compound & space group & theory & result \\
\hline
NaNbSeS & #156 & HSE06 hybrid DFT & theoretical lowest direct bandgap 1.63 eV \\
ordered TlI$_{0.75}$Br$_{0.25}$ & #221 & HSE06+D3 & theoretical lowest direct bandgap 2.05 eV; ρ$_{calc}$ 6.72 g/cm³; decomposition energy (negative if stable) 30 meV/atom \\